formula; space group; case; theory; remark; result
reactant-side complex (gas-phase oxidative addition, PtCl2(CO)2 + HF → PtHCl2F(CO)2); -; total electron spin 0; PBE0-D3(BJ)//ωB97X-D3(BJ); not checked against measurements; enthalpy change from the free reactants at 298 K -25.2 kJ/mol
amorphous In-Ga-Zn oxide (In:Ga:Zn = 3:1:1); -; "In atom (with a share of the trapped electrons; neighbours O at 2.08, 2.14 and 2.17 Å; nearest metal In at 2.93 Å; 5.39 Å from the defect) at interstitial H (charge -1; as a hydroxyl; nearest metals Ga at 2.5 Å, In at 2.6 Å, In at 2.6 Å, Ga at 2.6 Å and In at 3.1 Å)"; LAK on r2SCAN geometries; "such values missed their lab check, which had only other elements; a learned potential made the glass; metals trap two of the electrons, and in HSE06 such forms are almost never as stable as charge +1"; "¹¹⁵In quadrupole coupling C_Q (eQV_zz/h) -266 MHz; quadrupole asymmetry parameter η 0.46"
rutile GeO2; P4_2/mnm; substitutional Os impurity at the Ge site (OsGe), charge 0, spin 1, about D2h symmetry, nucleus: Ge with 6 O at 1.86 to 1.91 Å, 3.46 Å from the atom with the most spin, mean of 4 alike; HSE; the isotropic part lacks core polarization; "⁷³Ge isotropic HF parameter a -3.25 MHz; ⁷³Ge dipolar hyperfine constant T (A∥ = a_iso + 2T) -0.21 MHz"
model 2 of an O vacancy with added 2 H near the a-HfO2/a-SiO2 interface; -; 0.3 Å into the a-HfO2 from interface 1; r²SCAN; "one site in one model; its depth differs with its charge; this method missed its lab check"; "equilibrium O-H bond length, charge state +2 0.970 Å; harmonic O-H stretching-mode wavenumber (q = +2) 3611 cm⁻¹; anharmonic O-H stretch wavenumber, charge state +2 3377 cm⁻¹; harmonic O-D bond-stretching wavenumber, charge state q = +2 2629 cm⁻¹; anharmonic O-D stretching frequency, charge state +2 2505 cm⁻¹"